Simulation summary

Crystal  Space group  Case  Functional  Remark  Result
Ca2 N1 Sb1 Zn1  No. 123  neutral vacant Ca site (Va$_{Ca}$), 30-atom host supercell  r²SCAN  -  maximum change in position of a host atom 0.711 Å
Ba1 In1 Rh2  No. 166  (11$\bar{2}$0) face, d$_{slab}$ = 11.5 Å  BEEF-vdW  doubtful: it includes the strain energy of another functional's geometry  surface energy γ 0.8 J/m2
Al1 Ni5 Se2  -  neutral Se-on-Ni antisite defect (Se$_{Ni}$) (10-fold site) in a sheet, supercell size: 32 atoms, reference: pure elements  r²SCAN  -  formation enthalpy 1.9 eV
La1 P1 Sc1  No. 139  (1 0 0) face, d$_{slab}$ = 4.2 Å  r2SCAN+SOC  doubtful: it includes the strain energy of another functional's geometry  surface energy γ 1.0 J/m2
Ge1 Hf1 Rh1  No. 189  (10$\bar{1}$0) face, d$_{slab}$ = 22.7 Å  HSE  doubtful: it includes the strain energy of another functional's geometry  surface energy γ 2.4 J/m2
SrPb3Ti4O12  Amm2  Sb substituting for Pb (site 1 of 3), 1 in 6  AK13  -  calculated largest gap near E$_{F}$ 2.267 eV; calculated energy separation between the highest filled and lowest empty states 0.000 eV
Ni3 Rh1  No. 221  (1 1 1) face, d$_{slab}$ = 8.2 Å  HSEsol  doubtful  average DOS within approximately ±0.2 eV of the Fermi level 0.281 states/eV per atom
Bi2 Ca2 S1 Sr2  No. 139  -  GGA-PBEsol  -  Debye temperature derived from elastic moduli 229.0 K
Ge4SSe2Te  Pm  sheet, 3 layers  HSE  doubtful  valence band maximum below the vacuum level 4.7 eV
Co4Ga3Ge  P4/mmm  -  GGA-PBEsol  -  calculated E$_{g}$ 0.0 eV
Ag1 Cu1 Sc4  No. 123  -  vdW-DF-cx  -  net spin moment 0.0 μ_B/atom
Pt2Ni2Cu2Al9  P-3m1  Zn substituting for Al (next to 6 Ni), 1 in 27  optB88-vdW  doubtful: it includes the strain energy of another functional's geometry  energy of substitution 0.8 eV
FeSi2  P4/mmm  (001) surface, 5.1 Å film  TM  doubtful: it includes the strain energy of another functional's geometry  surface energy γ 2.4 J/m2
Al8 Co3 Pt2 Ru3  No. 139  -  r²SCAN  -  average DOS within approximately ±0.4 eV of the Fermi level 0.234 states/eV per atom; alloy formation enthalpy from the P4/mmm parent compounds PtCo$_{3}$Al$_{4}$ and PtRu$_{3}$Al$_{4}$ -22.82 meV per atom
C6 Ta5 W1  No. 12  -  MACE-MPA-0 (machine-learned potential)  -  V/N 11 A^3/atom
LiIO3  P3  -  r²SCAN  -  lattice constant a 5.460 Å; lattice constant c 5.109 Å